First-principles data

Formula & Space group & System & Method & Result \\
\hline
B20 CoSi & P213 & (001) surface, 8.9 Å film & GGA-PBE & surface energy γ 1.91 J/m^2 \\
tetragonal TaTeF2 & P4/mmm, no. 123 & v_F (q = 0) defect, 32-atom simulation cell & rev-vdW-DF2 & DOS within ~0.4 eV of EF 0.516 states/eV per atom \\